UPtGa5 [P4/mmm, no. 123], (112) facet, top layer 2 Ga, then UPtGa by DFT (r2SCAN) → magnetic moment within the atomic spheres of the uppermost U atoms 2.44 μ_B